Calculated properties

hexagonal Al$_{2}$NiPtTi$_{2}$ [P$\bar{6}$m2] was studied in SOGGA, where its density of states within about 0.2 eV of the Fermi energy equals 0.802 states/eV per atom.

Within HSE06 hybrid DFT, LaRhGe [P63/mmc] is found to have a computed energy gap of 0.00 eV.

A freestanding sheet of GaSe was studied in r2SCAN meta-GGA, where its ionization potential (IP) equals 5.81 eV.

monoclinic AuCuV$_{10}$ [C2/m] was studied in r2SCAN meta-GGA, where its polycrystalline transverse sound velocity equals 3.002 km/s and its elastic-constant Debye temperature T$_{D}$ equals 422.1 K.

Within BEEF-vdW, the (100) tetragonal TiMnLaGe$_{2}$ surface [I$\bar{4}$m2] (8.1 Å film) (remark: doubtful) is found to have a total magnetic moment per atom of 0.51 μB per atom.

Co3Zn [P-6m2] was studied in HSE06 hybrid DFT (remark: doubtful: the cells may be in different spin or electronic states, so their differences needn't come from the stated change), where its density of states within about 0.2 eV of the Fermi energy equals 0.403 states/eV per atom, its spin polarisation near the Fermi level equals -43.39 % and its largest single-site spin moment (m$_{max}$) equals 2.103 μ_B.

Within r²SCAN+rVV10, substitutional tin on the phosphorus site (Sn$_\text{P}$) in tetragonal ZnAgPO$_{4}$ [I$\bar{4}$] (1 in 5) is found to have a total spin magnetic moment of the cell of 1 μ_B and a largest single-site spin moment (m$_{max}$) of 0.129 μ_B.

Within HSE06 hybrid DFT, substitutional copper on the cadmium site (Cu$_\text{Cd}$) (site 1 of 3) in monoclinic Cd$_{3}$Mg$_{2}$STe$_{4}$ [Cm] (1 in 9) (remark: doubtful) is found to have a total spin magnetic moment of the cell of 0.500 μ_B and a largest single-site spin moment (m$_{max}$) of 0.099 μ_B.